{"formula": "cubic AlSb", "sg": "F-43m", "xc": "PBEsol", "static k value": 13, "measured": "static permittivity 11 (300 K)"}